Calculated properties

Formula; Symmetry; Case; Functional; Remark; Result
Mn₂Te₃; R3̄c, #167; +1.6% biaxial strain in (0001), no Poisson relaxation; WC; -; net magnetic moment μ 0.00 Bohr magnetons per atom
C₂SiTi; R3m, #160; -; PBEsol; doubtful; electron band mass 0.77 m_0